1. a vacancy of O at the head-to-tail 90° domain wall on (011) in polar orthorhombic (Pca21) HfO2, a twin that exchanges b and c, by the operation (a,c,b), charge 0, defect at (0.25, 0.75, 0.25) of the non-polar parent's cell, O site 3-fold in one domain and 4-fold in the other, one defect per 74 Å² of wall: r²SCAN on r²SCAN+rVV10 geometries (remark: not checked against measurements; the wall slides freely from some places) E_bind (defect–wall, positive when attractive) 0.240 eV
2. W in place of Hf at the 180° domain wall on (100) in polar orthorhombic (Pca21) HfO2, with the tetragonal pattern kept and the polar layers in register, charge +2, defect at (0, 0, 0) of the non-polar parent's cell, one defect per 51 Å² of wall: LDA on r²SCAN+rVV10 geometries (remark: not checked against measurements; the fixed cell favours places midway through a step; uncorrected for its images' field, which can attract the wall) E_bind (defect–wall, positive when attractive) 0.075 eV
3. Hf in place of Ti at the head-to-tail 90° domain wall on (101) in tetragonal PbTiO3, charge 0, defect at (0.5, 0.5, 0.5) of the non-polar parent's cell, one defect per 89 Å² of wall: HSE06 on r²SCAN+rVV10 geometries (remark: not checked against measurements) E_bind (defect–wall, positive when attractive) 0.163 eV, absolute value of the defect energy difference between the two domains 0.003 eV